First-principles data

ordered InP0.5Sb0.5 (space group P3m1) by GGA-PBE -> K0 45 GPa